Computed values

| compound | symmetry | functional | remark | alloy formation enthalpy from the P21/c parent compounds SiS$_2$ and GeS$_2$ [meV atom⁻¹] |
|---|---|---|---|---|
| SiGeS$_4$ | No. 4 | HSE06+D3(BJ) | doubtful: it includes the strain energy of another functional's geometry | 0.442 |